According to PBEsol ΔSCF on r2SCAN+rVV10 geometries, a surface Hf atom (bonded to 6 O, and to Cl of the adsorbate; 1.1 Å below the adsorbate-free surface's top heavy atom) beside intact adsorbed AlCl3 on HfO2(001) (monoclinic, hydroxylated, bridging OH at 7.6 nm⁻²) (surface concentration Γ = 0.95 nm⁻²) (remark: its lab check passed, but had no case like this; its calibration, in a metal, may not carry over; at best metastable, as a reacted form is lower; less sure for a transition metal in a compound) has a Hf 4f7/2 core ionization energy (relative to the vacuum level of the surface with no adsorbate, calibrated using one experimental peak) of 21.40 eV.